Calculated properties

According to HSE06, Nb2MoW (space group Imm2) has a density of states within about 0.4 eV of the Fermi level of 0.609 states/eV per atom and an energy of mixing from NbW and NbMo in the Fd-3m structure of -0.502 meV/atom.

At the TPSS level, MnGe4 (space group Im-3m) shows a density of states within about 0.4 eV of the Fermi level of 0.570 states/eV per atom, a spin polarisation near the Fermi level of 6.85 % and a largest spin moment on one atom of 2.648 μB.

At the vdW-DF-cx level, Rh3P2 (space group P-4m2) shows a density of states within about 0.4 eV of the Fermi level of 0.573 states/eV per atom.

At the GAM level, FeRh2Sn (space group I4/mmm) shows a density of states within about 0.4 eV of the Fermi level of 0.799 states/eV per atom, a spin polarisation near the Fermi level of -63.25 % and a largest spin moment on one atom of 3.271 μB.

According to r2SCAN+SOC, InGaAl4N2As4 (space group Cm) has a density of states within about 0.4 eV of the Fermi level of 0.062 states/eV per atom.

According to BEEF-vdW, Ti4S2Se5Te (space group P3m1) has a density of states within about 0.4 eV of the Fermi level of 0.435 states/eV per atom.

At the PBEsol level, BaTiRhP2 (space group F222) shows a density of states within about 0.4 eV of the Fermi level of 0.468 states/eV per atom.

According to OFR2, BaNbP2O8 (space group C2/m) (under uniaxial strain of +2.25% in the [100] direction, other dimensions fixed) (remark: doubtful: a missing or small moment may come from starting with too little spin, or none) has a density of states within about 0.4 eV of the Fermi level of 0.491 states/eV per atom.

According to HSE06, Ga2SbSe4 (space group I4/m) has a density of states within about 0.4 eV of the Fermi level of 0.370 states/eV per atom.

At the HISS level, W2InGaO8 (space group Imm2) (remark: doubtful: a missing or small moment may come from starting with too little spin, or none) shows a density of states within about 0.4 eV of the Fermi level of 0.163 states/eV per atom.

According to LDA, NbSn3S2Se6 (space group P3m1) (remark: doubtful: it relaxed to a cell whose proportions differ from the given one's by over 8%) has a density of states within about 0.4 eV of the Fermi level of 0.446 states/eV per atom.

According to AM05, LaTaNbRu3 (space group I4/mmm) has a density of states within about 0.4 eV of the Fermi level of 0.642 states/eV per atom.

According to r2SCAN, BaSrBeAs2 (space group Cm) has a density of states within about 0.4 eV of the Fermi level of 0.086 states/eV per atom, a highest zone-centre vibration of the computed cell of 526.4 cm⁻¹ and an energy of mixing from Sr2BeAs2 and Ba2BeAs2 in the Cmc21 structure of 10.59 meV/atom.

At the HISS level, NbTi5C6 (space group P-3m1) (+1.5% [0001] uniaxial strain) shows a density of states within about 0.4 eV of the Fermi level of 0.140 states/eV per atom, an energy relative to the unstrained cell of 3.969 meV/atom and a uniaxial stress, positive in tension of 8.316 GPa.

According to r2SCAN, Hf2Ge (space group I4/mcm) has a density of states within about 0.4 eV of the Fermi level of 0.376 states/eV per atom.

According to PBEsol, SrCaNi2Ag2Si4 (space group C222) has a density of states within about 0.4 eV of the Fermi level of 0.534 states/eV per atom, a shear modulus (Hill average) of 47.59 GPa, a Young's modulus (Hill average) of 123.3 GPa, a highest zone-centre vibration of the computed cell of 369.4 cm⁻¹, an energy of mixing from CaNiAgSi2 and SrNiAgSi2 in the I-4m2 structure of 3.606 meV/atom and a Poisson's ratio (Hill average) of 0.296.